Simulation summary

PBE+D3(BJ) run on TaPtTe4 (space group P2/m, No. 10), at p = 6 GPa finished: a-axis lattice constant = 5.556 Å, b = 3.732 Å, unit-cell edge length c = 6.850 Å, ρ = 10.37 g/cm3, mean nearest-neighbour (NN) spacing = 2.694 Å, avg. NN distance at the Te site (3 neighbors) = 2.713 Å
GGA-PBEsol run on GeSnO4 (space group C2, No. 5) finished: a-axis lattice constant = 9.142 Å, b = 5.310 Å, unit-cell edge length c = 9.191 Å, ρ = 3.802 g/cm3, mean nearest-neighbour (NN) spacing = 1.841 Å, β angle of the conventional unit cell = 91.43 degrees
GGA-PBEsol run on BaSrGa4Te8 (space group C2, No. 5), under uniaxial strain of -0.75% in the [001] direction finished: a-axis lattice constant = 10.63 Å, b = 8.310 Å, unit-cell edge length c = 10.54 Å, ρ = 5.571 g/cm3, mean nearest-neighbour (NN) spacing = 2.757 Å, shortest Ga nearest-neighbour distance = 2.640 Å
GGA-PBEsol run on CdPO3 (space group R3, No. 146), under uniaxial strain of +1.2% in the [0001] direction finished: a-axis lattice constant = 5.573 Å, unit-cell edge length c = 18.64 Å, ρ = 3.803 g/cm3, mean nearest-neighbour (NN) spacing = 1.693 Å, shortest O nearest-neighbour distance = 1.494 Å, maximum distance from O to its first-shell neighbors = 1.622 Å